Within SevenNet-0 (machine-learned potential), monoclinic K2La2Si3CO12 in Pm (remark: doubtful: the cell and its end members may not have kept one structure) is found to have a mixing energy relative to KLaC2O6 and KLaSi2O6 in the Pmn21 structure of 1.204 meV per atom.